Formula	Symmetry	Case	Functional	Remark	Result
gaseous Ga(OMe)3	-	name: trimethoxogallium	binary-encounter-Bethe (BEB) theory on G0W0 levels//ωB97X-D3(BJ)	not checked against measurements	electron energy at the peak of the ionization cross section 85 eV
substrate-free ultrathin film of anatase-type TiO₂ (parent space group I41/amd, (101) orientation, 6 cation layers)	-	2×1 cell, bare, doped with 1 Sr for Ti and 1 O vacancy per 39 Å² cell, dopants in the outermost cation layer	LDA on r2SCAN+rVV10 geometries	the same calculation in r2SCAN+rVV10 missed its lab check; includes a lasting rearrangement of the host	segregation energy from the film's middle (negative if favorable) -1.312 eV per Sr
reaction Al(CH3)3* → Al(CH3)2* + CH3* on Al-terminated γ-TiAl(110) precovered with 17.5 F per nm²	-	1.37 nm² cell	rev-vdW-DF2	the layer has a lower arrangement that the search missed; the barrier may be too high, as the path starts above the reactants' lowest state; the surface itself rearranges; the search may have missed a lower arrangement of the layer; may include a further rebuilding of the surface	Al-C distance in the transition state (breaking bond) 3.57 Å; magnitude of the transition state's imaginary frequency (rigid slab) 42 cm-1; net Bader charge on the adsorbate in the transition state 0.24 e; zero-point correction to the forward barrier 0.03 eV
interstitial Zn near the interface of amorphous SiO2 on amorphous InGaZnO4 (model 2)	-	0.7 Å into the amorphous SiO2 from interface 1, bonded to 4 O at charge +2, bonded to 4 O at charge 0	HSE06	one site in one model	net spin moment (charge state 0) 0.00 μB; length of the Zn atom's shortest bond, to O (charge state 0) 1.951 Å; intrinsic atomic orbital (IAO) charge of the Zn atom (charge state 0) 1.53 e
monoclinic (P21/c) ZrO2 with Y on 6.25% of the cation sites and H on 3.12% of the anion sites	-	stress-free, one quasi-random Zr30Y2O62H2 cell	HSE06 on r2SCAN+rVV10 geometries	not checked against measurements	calculated band gap (counting any defect levels) 5.35 eV
T-phase (P4mm) BaTiO₃ (001) layer between two grounded Pt (001) contacts	-	17 cation planes thick, ending in BaO, fcc Pt strained to fit the film, abrupt single-domain model, with Ca in place of all the outermost cations at its top interface, polarized away from the top interface, reached by spontaneous reversal from the opposite polarity, planes counted from the interface that the polarization points away from	r2SCAN+rVV10	not checked against measurements	density of states at the Fermi level in cation plane 1 0.012 per eV per cation; density of states at the Fermi level in cation plane 2 0.034 per eV per cation; density of states at the Fermi level in cation plane 3 0.00039 per eV per cation; density of states at the Fermi level in cation plane 4 0.0018 per eV per cation; density of states at the Fermi level in cation plane 5 1.8e-05 per eV per cation; density of states at the Fermi level in cation plane 6 0.00013 per eV per cation
HZO	Pc, monoclinic	vacancy-W pair (V(O)–W(Hf)), polar orthorhombic phase, Hf and Zr in alternate (001) planes, charge 0, spin 1, on the O site with 2 Hf and 2 Zr at a mean 2.19 Å, about C1 symmetry	r2SCAN on HSE06 geometries	-	net spin on all the Hf atoms 0.01 electrons; net spin on all the O atoms 0.39 electrons; net spin on all the W atoms 1.56 electrons; net spin on all the Zr atoms 0.03 electrons
diamond cubic silicon	-	C-Pt pair (Cᵢ–Pt(Si)), net spin 1 μB at charge +1 and 0 μB at charge 0, in a metastable form at charge +1	r²SCAN	the same atoms are lower as another defect; the spin is unsure; such values missed their lab check	relaxation energy (charge +1, from the geometry of charge 0) 0.07 eV; Huang Rhys factor (charge +1, from the geometry of charge 0) 3.3; effective phonon energy (charge +1, along the +1/0 configuration coordinate) 20 meV; relaxation energy (charge 0, from the geometry of charge +1) 0.07 eV; Huang Rhys factor (charge 0, from the geometry of charge +1) 3.3; effective phonon energy (charge 0, along the +1/0 configuration coordinate) 20 meV
non-crystalline Ga-Zn oxide of metal composition Ga:Zn = 5:1	-	O atom (bonded to 3 Ga; 2.66 Å from the defect) at an O vacancy with one H 2.1 Å away (charge -1; as H on metal; the missing O was bonded to 3 Ga; the metals nearest to the vacant site are Ga at 1.5 Å, Ga at 1.7 Å, Ga at 2.5 Å, Ga at 3.5 Å and Zn at 3.5 Å)	r²SCAN	not checked against measurements; a learned potential made the glass; metals trap two of the electrons; without the cell's charged background, about 0.2 eV higher per unit of positive charge; with the core hole its sign may differ	initial-state O 1s binding-energy shift (relative to its element's mean in the defect-free film) -0.38 eV; initial-state O 1s binding-energy shift (relative to the same atom without the defect) -0.11 eV
uncovered (110) surface of SnO₂ in the rutile structure	-	ligand transfer O* + PCl3 → O-PCl2* + Cl*, which hands Cl to a top Sn atom (originally bonded to 5 O), 1.29 nm² cell	r2SCAN+rVV10	sensitive to the slab's thickness	Cl-Sn distance at the transition state (a bond that the reaction forms) 2.61 Å; P-O distance at the transition state (a bond that the reaction forms) 2.36 Å; P-Cl distance at the transition state (a bond that the reaction breaks) 2.37 Å; lower bound on the transition state's imaginary frequency 103 cm-1
zirconium interstitial in amorphous Ta₅₀N₃₂O₁₈	-	relaxed from the largest voids, mean over sites	PBEsol on r2SCAN geometries	not checked against measurements; a learned potential made the glass; an estimate, as the glass settled further at some sites	solution energy (against bulk Zr) -1.61 eV
AlN(101̄0) with 1 ML OH atop surface Al and 1 ML H atop surface N (one per site)	-	band of the Al-O stretch of O bonded to Al and Hf (mixed with the Hf-O stretch of O bonded to Al and Hf; one mode per cell) at the reacting site after the step O-H* + Hf(NMe2)4 → O-Hf(NMe2)3* + HNMe2, 0.9 nm² cell	PBEsol	the product may have lower forms	harmonic wavenumber 867 cm-1
monoclinic Hf₀.₅Zr₀.₅O₂, space group P21/c, with Ga on 3.12% and P on 3.12% of cation sites	-	stress-free, one quasi-random Hf15Zr15GaPO64 cell	r2SCAN+rVV10	not checked against measurements	mean optical permittivity 4.63
cobalt	P6₃/mmc, hexagonal	under a constant hydrostatic pressure of 8 GPa, in shear on (0001) along [1-100], other stresses relaxed, stress and strain counted from the hydrostatic state	r²SCAN	not checked against measurements; this functional wrongly puts hcp cobalt above fcc, which may make its peak early	ideal shear strength (first peak of the true stress) 4.44 GPa; engineering shear strain at the peak stress 8.3 %
aluminum phosphide	F4̄3m, cubic	in tension along [110], other stresses relaxed	r²SCAN	-	strain energy (at 15% tensile strain) 152.4 meV/atom; strain energy (at 17.5% tensile strain) 197.7 meV/atom; strain energy (at 20% tensile strain) 245.7 meV/atom; strain energy (at 22.5% tensile strain) 295.6 meV/atom; strain energy (at 25% tensile strain) 346.2 meV/atom; strain energy (at 27.5% tensile strain) 396.5 meV/atom
amorphous SiO2 with 4.1 OH per nm²	-	band of the bend of OH bonded to Si (the higher in wavenumber of 2 such; one mode per cell) at the reacting site after the step O-H* + SiMe3(OMe) → O-SiMe2(OMe)* + CH4, 1.5 nm² cell	PBEsol	such values missed their lab check in r2SCAN+rVV10; one small patch, and a learned potential made the glass; the product may have lower forms	harmonic wavenumber 1262 cm-1
reaction Al(CH3)(Cp)* → Al(CH3)* + (Cp)* on Al/Ru-terminated RuAl(110)	-	-	optB88-vdW//rev-vdW-DF2	this method puts whole depositions too far uphill; an adsorbate's ring lies on the surface, and has nearly left its metal	reaction energy (each species adsorbed separately) -0.35 eV
interfacial N dangling bond backed by two Ga and one Al, with F added, in Si₃N₄ on the polar faces of Al₀.₂₅Ga₀.₇₅N	-	1.0 Å into the Al0.25Ga0.75N from interface 2, the N face, (000-1), of Al0.25Ga0.75N against Si3N4	HISS	one site in one model; a lower structure may be missing; the passivant doesn't stay bonded at the defect; the defect moves or rebonds away from this site; a nearby site is lower; a lower state of another sort isn't counted; its depth differs with its charge; the same calculation in HSE06 missed its lab check	transition level above valence band of Al0.25Ga0.75N (0/-1) 1.83 eV
amorphous In-Ga oxide (In:Ga = 1:5)	-	O atom (bonded to 3 Ga; 2.04 Å from the defect) at an O vacancy with two H 4.0 and 5.8 Å away (charge +2; as one H on metal and a hydroxyl; the missing O was bonded to 3 Ga; the metals nearest to the vacant site are Ga at 2.1 Å, Ga at 2.2 Å, Ga at 2.6 Å, Ga at 2.8 Å and Ga at 3.0 Å)	HSE06 on r2SCAN geometries	such values missed their lab check; a learned potential made the glass; includes a lasting rearrangement of the glass	quadrupole coupling C_Q of ¹⁷O 5.10 MHz
titanium disilicide	Fddd, orthorhombic	randomly placed Ir atoms on Ti sites, 2.9 per 100 lattice sites, or 9% of the Ti sites, atoms at rest, averaged over directions	r2SCAN + Kubo-Greenwood on PBEsol geometries	-	residual resistivity 111 μΩ cm; residual resistivity per defect concentration 39 μΩ cm per % of sites
O-site Cl dopant in amorphous InGaZnO (In/Ga/Zn = 10/1/1)	-	mean over sites	DD-PBE0	a learned potential made the glass; not checked against measurements; the sites that gave a value needn't be typical	reaction energy of filling the O vacancy (negative if favourable) (from ½Cl2, charge 0 when empty and +1 when filled, Fermi level at the conduction band minimum) -1.64 eV
HF₂⁻ attack on Si(SiH₃)₃–Cl (molecular model of silicon after a halogen etch) in water with rupture of the Si–Cl bond	-	no further explicit waters, etchant at 1 mol/L, associative path	r2SCAN-D4/SMD//B3LYP-D4	this method missed its lab check; with so few waters the separated reactants lie too high, so the etchant seems too reactive	Gibbs energy of the reactant complex relative to the separated reactants (25 °C) 24.4 kJ/mol; Gibbs energy of the intermediate relative to the separated reactants (adduct, 25 °C) -14.0 kJ/mol; Gibbs energy of the product complex relative to the separated reactants (25 °C) -30.2 kJ/mol
Si-for-C substitution in the near-interface region of the SiO₂/4H-SiC(11̄00) stack	-	2.1 Å into the 4H-SiC from interface 2, at a site bonded to 4 Si	HISS	one site in one model; shallow levels aren't counted; includes a wider rearrangement of the stack; its rebonding leaves an atom further out short of a bond; its depth differs with its charge	stable charge with the Fermi level at the VBM of 4H-SiC 4 e; stable charge with the Fermi level at the CBM of 4H-SiC 0.00 e
bare monoclinic HfO2(-111)	-	Si atom (in C4H12NSi; bonded to 2 H and N, and to O of the surface) of the adsorbed product of the step SiH2(NEt2)2 → SiH2(NEt2)* + NEt2*, coverage 0.76 per nm²	r2SCAN ΔSCF on r2SCAN+rVV10 geometries	not checked against measurements; the product may have lower forms	core-level Si 2p3/2 binding-energy shift (relative to Si bonded to 2 H and 2 N in gaseous SiH2(NEt2)2) 0.73 eV; initial-state part of the Si 2p3/2 shift (relative to Si bonded to 2 H and 2 N in gaseous SiH2(NEt2)2) 1.68 eV; final-state (screening) part of the Si 2p3/2 shift (relative to Si bonded to 2 H and 2 N in gaseous SiH2(NEt2)2) -0.95 eV
Zn+Ti co-substituted rocksalt Al₀.₆₇Sc₀.₃₃N (cation-site fractions: 8.33% Zn, 8.33% Ti)	-	stress-free, one quasi-random Al24Sc16Ti4Zn4N48 cell	r2SCAN+rVV10	-	volume per cation site 19.19 Å³
β-Si3N4(0001) with 6.0 NH2 and 6.0 NH per nm²	-	N atom (in C8H20N3W; bonded to 2 H and W) of the adsorbed product of the step N-W(NtBu)2(NMe2)* + NH3 → N-W(NtBu)2(NH2)* + HNMe2 (earlier: W(NtBu)2(NMe2)2 binds at N-H and loses NMe2 as HNMe2), coverage 0.67 per nm²	r2SCAN on r2SCAN+rVV10 geometries	the product may have lower forms	Bader charge of N (ground state) -1.35 e; Bader charge of N (with the core hole, counting its charge) -1.26 e; adsorbate's gain of Bader electrons with the core hole (which overstates the charge transfer) 0.18
non-crystalline In-Zn oxide of metal composition In:Zn = 1:3	-	H atom (neighbours Zn at 1.66 Å (which has 3 O), Zn at 1.67 Å (3 O); nearest O at 2.72 and 2.85 Å) at an O vacancy holding one H (charge 0; as H on metal; the missing O was bonded to 4 Zn; nearest metals Zn at 1.9 Å, Zn at 2.1 Å, Zn at 2.1 Å, Zn at 2.7 Å and Zn at 3.3 Å)	r²SCAN	not checked against measurements; a learned potential made the glass; the structure isn't a minimum in HSE06; it may ionize in a larger cell; this form is never the stable one in HSE06	isotropic ¹H hyperfine coupling 8.8 MHz; principal ¹H hyperfine value (smallest in size) 8.1 MHz; principal ¹H hyperfine value (middle in size) 8.3 MHz; principal ¹H hyperfine value (largest in size) 10.0 MHz
tetragonal P42/nmc Hf₀.₅Zr₀.₅O₂ with Ho substituting 12.5% of the cation sites and charge-compensating vacancies on 3.12% of the O sites	-	stress-free, one quasi-random Hf14Zr14Ho4O62 cell	HSE06	the same calculation in r2SCAN+rVV10 missed its lab check; the tetragonal cell is distorted, and is tetragonal only on average	mean static permittivity (at fixed strain) 33.6; lowest principal static permittivity (at fixed strain) 24.0; middle principal static permittivity (at fixed strain) 34.0; highest principal static permittivity (at fixed strain) 42.7
oxygen-assisted abstraction (CH₃)₂NNH₂* + O* → CH₃N(CH₂)NH₂* + OH* on Ru(0001) precovered with 9.8 O per nm²	-	1.02 nm² cell	harmonic transition-state theory on RPBE//rev-vdW-DF2	may be too fast, as any rise to the separated fragments isn't counted	log10 of the forward rate constant in s⁻¹ (200 °C, per site at unit coverages) 3.6; log10 of the forward rate constant in s⁻¹ (300 °C, per site at unit coverages) 5.4; log10 of the forward rate constant in s⁻¹ (400 °C, per site at unit coverages) 6.7
A-lanthana	-	vacancy-F pair (V(O)–F(O)), charge -3, spin 1, on the O site with 6 La at a mean 2.73 Å and the O site with 4 La at a mean 2.39 Å, about C1 symmetry, nucleus: La with 5 O at 2.36 to 3.12 Å and 1 F at 2.94 Å, 3.84 Å from the atom with the most spin	r2SCAN on HSE06 geometries	hardly checked against measurements for such a metal; the ground state is unsure; the orbital term is left out, and may be large; the isotropic part lacks core polarization	isotropic ¹³⁹La hyperfine coupling a 85.2 MHz; axial ¹³⁹La hyperfine coupling b (A∥ = a + 2b) 7.32 MHz
non-crystalline In-Zn oxide of metal composition In:Zn = 2:1	-	O atom (bonded to 4 In; 3.00 Å from the defect) at an O vacancy holding one H (charge +1; as H on metal; the missing O was bonded to 3 In and 1 Zn; nearest metals In at 1.9 Å, In at 2.3 Å, In at 2.3 Å, Zn at 2.7 Å and In at 3.3 Å)	HSE06 on r2SCAN geometries	such values missed their lab check; a learned potential made the glass	quadrupole coupling C_Q of ¹⁷O 2.58 MHz
single Mg atom on Se-deficient freestanding monolayer 1T-HfSe₂, with a closest pair of Se atoms removed from the top and bottom surfaces	-	where it lands	r2SCAN+rVV10	this method missed its lab check	distance from the sheet's mid-plane 1.92 Å